First-principles data

1. Ni₂Ir₃Co₃Si₄ [I4̄2m, no. 121]: HSE06 calculated band gap Eg 0.00 eV